Simulation summary

r2SCAN+rVV10 run on MgCr2O5 (Cmcm, #63), with the lattice vectors of MgV2O5 finished: density of electronic states g(E) within roughly 0.4 eV on either side of the Fermi level = 0.304 states/eV per atom, spin polarisation of the electronic states near the Fermi level = 100 %, largest on-site spin moment = 1.691 Bohr magnetons
r2SCAN run on NiF3 (R-3c), on the lattice of PdF3 finished: density of electronic states g(E) within roughly 0.2 eV on either side of the Fermi level = 0.168 states/eV per atom, largest on-site spin moment = 1.046 Bohr magnetons